Calculated properties

Compound & Symmetry & Method & Real part of the dielectric constant at a wavelength of 633 nm & ε_2 at 633 nm \\
\hline
Sr2Pd6P3 & P-62m, hexagonal & r²SCAN & 1.8 & 17 \\
LaCuIn6 & P4/mmm, tetragonal & r²SCAN & -5.7 & 29 \\